Calculated properties

Crystal; Space group; System; expt.; Theory; Remark; Result
tetragonal MnHfSr₂O₆; No. 123; +4.5% uniaxial strain along [100]; -; SevenNet-l3i5 (machine-learned potential); not the ground state; volume 13.5 Å³ per atom
PbSnO3; Pm-3m; on the lattice of BaSnO3; -; LAK; -; "shear modulus (Hill average) 80.33 GPa; Young's modulus (Hill average) 200.6 GPa; elastic constant C11 232.3 GPa; elastic constant C12 83.41 GPa; elastic constant C44 84.49 GPa"
orthorhombic Ta₃N₅; No. 44; -3% biaxial strain in the (001) plane; -; r2SCAN; -; "longest distance from N to its first shell of neighbours 2.293 Å; strain normal to the (001) plane 1.447 %"
Ru8SiGe3; P-6m2; -; -; r2SCAN; -; net magnetic moment 0.45 μB per atom
orthorhombic Li₂Si₂O₅; No. 37; -; -; HSE06@PBE; -; computed smallest direct gap 7.079 eV
cubic LuBaNa₃Se₄; No. 215; -; -; AM05; -; hole mass (harmonic mean over directions) 1.164 m_e
Na2FeAlF7; Imma; -; -; r2SCAN; -; largest spin moment on one atom 3.700 μB
orthorhombic TiZrBa₂O₆; No. 38; +0.5% uniaxial strain along [100]; -; PBE; -; "longest distance from Ti to its first shell of neighbours 1.983 Å; mean transverse strain -0.160 %"
hexagonal GaSr₆N₅; No. 193; -; -; r2SCAN+D3(BJ); -; elastic Debye temperature 325.6 K
tetragonal Al₂GaP₃; No. 119; +2% biaxial strain in the (100) plane, other dimensions held; -; GW (G0W0@PBEsol); -; computed smallest direct gap 2.529 eV
rhombohedral SnTi₃Y₄O₁₄; No. 166; +3% shear strain between [1-100] and [11-20]; -; PBEsol; -; mean electron effective mass 1.48 electron masses
tetragonal Ti₂SnBa₃O₉; No. 123; -; -; PBEsol; -; "density 6.513 g/cm³; mean distance to the nearest neighbour 2.159 Å; lattice constant a 4.035 Å; lattice constant c 12.07 Å; mean distance from the Sn site to its 6 nearest neighbours 2.046 Å"
monoclinic W₂InNaO₈; No. 3; -; -; HSE06; -; computed smallest direct gap 4.511 eV
tetragonal V₃Ta₂CN₄; No. 139; -; -; PET-MAD-S 1.6 (machine-learned potential); -; bulk modulus 276 GPa
CuAuTe2; R-3m; on the lattice of CuSbTe2; -; PET-OMat-S (machine-learned potential); without LO-TO splitting; highest zone-center phonon frequency 87 cm⁻¹
orthorhombic SnO; No. 31; +2.25% shear strain between [001] and [100]; unstrained SnO (tP4, P4/nmm): static permittivity 9.72; PBE+D3(BJ); -; static dielectric constant 15.1